First-principles data

compound  space group  method  average volume per atom [Å³/atom]
Pb₂SiC  Cm  DFT-r2SCAN  22